Computed values

PBE+D3 predicts that As substituting for S (site 3 of 3) in Sn2S3Se in P3m1 (1 in 12) (remark: doubtful: the moment doesn't fit the electron count, so bands are partly filled on this k-mesh) has a net spin magnetic moment per cell of 0.686 μ_B and a maximum site-projected spin moment of 0.270 μ_B.